With transition-state theory on r²SCAN+rVV10, we obtain for the reaction O-H* + Ir(MeCp)(chd) → O-Ir(chd)* + MeCpH (Ir(MeCp)(chd) = (1,3-cyclohexadiene)(methylcyclopentadienyl)iridium) at a full inhibitor layer of (dimethylamino)trimethylsilane (bound by SiMe3(NMe2) + H* → SiC3H9* + C2H7N; 0.7 per nm²) on methylated a-SiO<sub>2</sub> (SiOCH model) with 2.8 Si-CH<sub>3</sub> and 1.4 OH per nm² (supercell area 1.45 nm², p<sub>gas</sub> = 10 Pa) (remark: not checked against measurements; one patch of a glass that a learned potential made; the slab may have a lower form; with estimated vibrations) an Arrhenius E<sub>a</sub> of the reaction from the adsorbed state at 250 °C of 1.74 eV, a log10 of the frequency factor for reaction of the adsorbed molecule in s⁻¹ at 250 °C of 13.2, a log10 of the rate constant from the adsorbed state in s⁻¹ at 250 °C of -3.5, a log10 of the backward rate constant (s⁻¹) at 250 °C of 7.9, a k<sub>B</sub> T² d ln k<sub>des</sub>/dT for the gaseous product at 250 °C of 1.13 eV and a log10 A (s⁻¹) for desorption of the gaseous product at 250 °C of 18.3.
With ωB97M-V//r²SCAN+rVV10, we obtain for the reaction O-[C3H9Si]* + ZrCp(NMe2)3 → O-Zr(C5H5)(NMe2)2* + [C3H9Si]NMe2 (ZrCp(NMe2)3 = (cyclopentadienyl)tris(dimethylamido)zirconium) at a full inhibitor layer of (dimethylamino)trimethylsilane (bound by SiMe3(NMe2) + H* → SiC3H9* + C2H7N; 2.5 per nm²), less one molecule per cell, on a-HfO<sub>2</sub> with an OH site density of 6.7 sites/nm² (1.19 nm² supercell) (remark: not checked against measurements; from a constrained structure, not a true saddle; one patch of a glass that a learned potential made) an E<sub>TS</sub> − E(separated reactants) of 0.46 eV and an activation energy from the adsorbed state of 1.75 eV.
Calculations on the initial uptake of methoxo(methyl)bis(methylcyclopentadienyl)hafnium with no inhibitor on bare Cu(111) versus amorphous HfO2 with 6.7 F per nm² (precursor at 10 Pa) with transition-state theory on rev-vdW-DF2//r²SCAN+rVV10 (no better than guessing on published processes) (remark: this method missed its lab check on sticking probabilities; first steps on ideal surfaces, not a film's selectivity; one patch of a glass that a learned potential made; the limits are for a further step that takes 1 s or no time; the slab has a lower form; this approach missed its lab check on selectivity; uptake on Cu(111) may be too high; uptake on fluorinated HfO2 is rough) yield a lower-bound estimate of lg[R(Cu(111))/R(fluorinated HfO<sub>2</sub>)], T = 150 °C of -11.7, a lower-bound estimate of lg[R(Cu(111))/R(fluorinated HfO<sub>2</sub>)], T = 250 °C of -9.3, a lower-bound estimate of lg[R(Cu(111))/R(fluorinated HfO<sub>2</sub>)], T = 350 °C of -8.0, an upper bound on log10 of the ratio of the uptake rate on Cu(111) to that on fluorinated HfO<sub>2</sub> at 150 °C of 4.6, an upper bound on log10 of the ratio of the uptake rate on Cu(111) to that on fluorinated HfO<sub>2</sub> at 250 °C of 6.2 and an upper bound on log10 of the ratio of the uptake rate on Cu(111) to that on fluorinated HfO<sub>2</sub> at 350 °C of 7.3.
With transition-state theory on rev-vdW-DF2//r²SCAN+rVV10, we obtain for H2O adsorbed on a full inhibitor layer of 1,3-dimethylimidazol-2-ylidene (bound by IMe → C5H7N2* + ½ H2; 3.4 per nm²) on bare W(110) slab (1.48 nm² supercell) (remark: r2SCAN+rVV10 missed its lab check on layers' densities and losses) an Arrhenius activation energy for molecular desorption (250 °C) of 0.22 eV, a log10 of the rate constant for non-dissociative desorption in s⁻¹ at 150 °C of 12.4 and a log10 of the rate constant for non-dissociative desorption in s⁻¹ at 250 °C of 12.9.
Calculations on the reaction Mo(cht)(CO)3 → Mo(cht)(CO)2* + CO* (and then CO leaves to the gas; Mo(cht)(CO)3 = tricarbonyl(cycloheptatriene)molybdenum) at a full inhibitor layer of ethanol (bound by EtOH → C2H5O* + ½ H2; 6.7 per nm²), less one molecule per cell, on pristine (100) surface of TiN (supercell area 1.78 nm², p<sub>gas</sub> = 10 Pa) with transition-state theory on r²SCAN+rVV10 (remark: not checked against measurements; from a constrained structure, not a true saddle; with estimated vibrations) yield a lg(r<sub>net</sub> / s⁻¹) per site, competing pathways excluded, T = 150 °C of -15.7, a lg(r<sub>net</sub> / s⁻¹) per site, competing pathways excluded, T = 250 °C of -13.2 and a lg(r<sub>net</sub> / s⁻¹) per site, competing pathways excluded, T = 350 °C of -11.6.
Calculations on the reaction Ru(PhEt)(Et-chd) → Ru(PhEt)* + Et-chd* (Ru(PhEt)(Et-chd) = (1-ethyl-1,4-cyclohexadiene)(ethylbenzene)ruthenium) at a full inhibitor layer of acetylacetone (enol) (bound by Hacac → C5H7O2* + ½ H2; 2.7 per nm²), less one molecule per cell, on bare Cu(111) slab (supercell area 1.48 nm², p<sub>gas</sub> = 10 Pa) with transition-state theory on rev-vdW-DF2//r²SCAN+rVV10 (remark: not checked against measurements; a by-product's leaving isn't counted; a spectator ligand has slipped on or left its metal; from a constrained structure, not a true saddle; the inhibitors move aside, over an unknown barrier; the product can fall back, so it assumes a further step that takes 1 s; the top may be a constrained point on the way into the layer; with estimated vibrations) yield a lg(r<sub>net</sub> / s⁻¹) per site, competing pathways excluded, T = 150 °C of -18.3, a lg(r<sub>net</sub> / s⁻¹) per site, competing pathways excluded, T = 250 °C of -17.1 and a lg(r<sub>net</sub> / s⁻¹) per site, competing pathways excluded, T = 350 °C of -16.4.
Calculations on the reaction O-H* + MoCl5 → O-MoCl4* + HCl at a full inhibitor layer of acetic acid (bound by AcOH + OH* → C2H3O2* + H2O; 3.4 per nm²) on a-WO<sub>3</sub> with 4.1 OH/nm² (W native oxide model) (supercell area 1.46 nm², p<sub>gas</sub> = 10 Pa) with transition-state theory on r²SCAN+rVV10 (remark: not checked against measurements; a product has no bond to the surface, and might desorb; a surface atom is drawn up, over an unknown barrier; an unconfirmed saddle; may be too low, as electrons probably enter the slab's coarsely sampled conduction band; one patch of a glass that a learned potential made; with estimated vibrations) yield a lg(r<sub>net</sub> / s⁻¹) per site, competing pathways excluded, T = 250 °C of -7.0, a lg(r<sub>net</sub> / s⁻¹) per site, competing pathways excluded, T = 400 °C of -5.5 and a lg(r<sub>net</sub> / s⁻¹) per site, competing pathways excluded, T = 550 °C of -4.5.
With transition-state theory on r²SCAN+rVV10, we obtain for (cyclopentadienyl)tris(dimethylamido)hafnium adsorbed on clean WC(0001) (W-terminated) (supercell area 0.88 nm², p<sub>gas</sub> = 10 Pa) (remark: not checked against measurements) a log10 of the equilibrium fractional coverage by the intact molecule at 250 °C, ignoring reactions of 0.0.
With r²SCAN+rVV10, we obtain for the reaction Hf(NMe2)4 → HfC8H24N4(H)* (in which its N bonds to the surface's H, with what it took from the surface in brackets; Hf(NMe2)4 = tetrakis(dimethylamido)hafnium) on Ru(0001) slab carrying a complete H adlayer in the fcc hollows (1.01 nm² supercell) a Bader atomic charge of the Ru atom taking part in the reaction, at the transition state of 0.20 e, a Bader atomic charge of the H atom taking part in the reaction, at the transition state of 0.02 e, a Bader atomic charge of the Hf atom taking part in the reaction, at the transition state of 2.39 e and a Bader atomic charge of the N atom taking part in the reaction, at the transition state of -1.17 e.
With transition-state theory on rev-vdW-DF2//r²SCAN+rVV10, we obtain for the reaction [C6H6N]* + HfCl4 → Cl* + [C6H6N]HfCl3 at a full inhibitor layer of aniline (bound by aniline → C6H6N* + H*; 2.7 per nm²) on bare amorphous Al2O3 (1.11 nm² cell, gas at 10 Pa) (remark: not checked against measurements; from a constrained structure, not a true saddle; one patch of a glass that a learned potential made; the products lie above the transition state; with estimated vibrations) a lg(r<sub>net</sub> / s⁻¹) per site, competing pathways excluded, T = 150 °C of 2.0, a lg(r<sub>net</sub> / s⁻¹) per site, competing pathways excluded, T = 250 °C of 1.6 and a lg(r<sub>net</sub> / s⁻¹) per site, competing pathways excluded, T = 350 °C of 1.1.
With transition-state theory on optB88-vdW//r²SCAN+rVV10, we obtain for tris(tert-butoxy)(hydroxy)silane adsorbed on a full inhibitor layer of butanethiol (bound by BuSH → C4H9S* + ½ H2; 5.9 per nm²), less one molecule per cell, on bare Mo(110) (1.54 nm² cell) (remark: not checked against measurements; with estimated vibrations) a log10 of the rate constant for non-dissociative desorption in s⁻¹ at 150 °C of 8.6, a log10 of the rate constant for non-dissociative desorption in s⁻¹ at 250 °C of 10.7 and a log10 of the rate constant for non-dissociative desorption in s⁻¹ at 350 °C of 12.2.
Calculations on the reaction O-H* + Ru(PhEt)(Et-chd) → O-Ru(PhEt)(Et-chd·H)* (Ru(PhEt)(Et-chd) = (1-ethyl-1,4-cyclohexadiene)(ethylbenzene)ruthenium) on wurtzite-structure (B4) CoO(0001) with 5.7 bridging OH per nm², standing in for the native oxide of cobalt (1.40 nm² supercell) with rev-vdW-DF2//r²SCAN+rVV10 (remark: r2SCAN+rVV10 missed its lab check on barriers; a lower path may exist; crowded by its periodic images; this method nearly closes the oxide's gap) yield an activation energy from the adsorbed state of 1.19 eV and an E<sub>TS</sub> − E(separated reactants) of 0.37 eV.
With transition-state theory on r²SCAN+rVV10, we obtain for the reaction Si-H* + Hf(MeCp)2Me(OMe) → Si-Me* + HfH(MeCp)2(OMe) (Hf(MeCp)2Me(OMe) = methoxo(methyl)bis(methylcyclopentadienyl)hafnium) on H-terminated Si(110) (one H per top-layer Si atom) (supercell area 1.25 nm², p<sub>gas</sub> = 10 Pa) (remark: this method missed its lab check on sticking probabilities; with estimated vibrations) a log10 of the frequency factor for reaction of the adsorbed molecule in s⁻¹ at 250 °C of 11.8 and a log10 of the rate constant from the adsorbed state in s⁻¹ at 250 °C of -7.6.
With optB88-vdW//r²SCAN+rVV10, we obtain for the reaction C6H17N2Si* → CH2* + C5H15N2Si* at a full inhibitor layer of bis(dimethylamino)dimethylsilane (bound by SiMe2(NMe2)2 → SiC6H17N2* + ½ H2; 1.2 per nm²) on bare Pt(111) slab (1.67 nm² supercell) (remark: r2SCAN+rVV10 missed its lab check on layers' densities and losses) an activation energy of 1.29 eV.
Calculations on the reaction O-H* + Mo(NtBu)2(NMe2)2 → O-Mo(NtBu)2(NMe2)* + HNMe2 (Mo(NtBu)2(NMe2)2 = bis(tert-butylimido)bis(dimethylamido)molybdenum) on disordered RuO<sub>2</sub> adlayer on Ru(0001) with surface OH coverage of 3.8 per nm² (model of native RuOx on Ru) (1.57 nm² supercell) with r²SCAN+rVV10 (remark: one patch of a glass that a learned potential made) yield a Bader atomic charge of the H atom taking part in the reaction, at the transition state of 0.57 e, a Bader atomic charge of the Mo atom taking part in the reaction, at the transition state of 2.23 e and a Bader atomic charge of the N atom taking part in the reaction, at the transition state of -1.15 e.
With transition-state theory on r²SCAN+rVV10, we obtain for bis(cyclopentadienyl)cobalt adsorbed on a full inhibitor layer of acetic acid (bound by AcOH → C2H3O2* + ½ H2; 6.8 per nm²), less one molecule per cell, on bare Co(0001) slab (1.47 nm² supercell) (remark: not checked against measurements; its electronic state is in doubt; the inhibitors move aside, over an unknown barrier; with estimated vibrations) an Arrhenius activation energy for molecular desorption (250 °C) of 0.41 eV, a log10 of the pre-exponential factor for molecular desorption in s⁻¹ at 250 °C of 16.5, a log10 of the rate constant for non-dissociative desorption in s⁻¹ at 150 °C of 11.6 and a log10 of the rate constant for non-dissociative desorption in s⁻¹ at 250 °C of 12.5.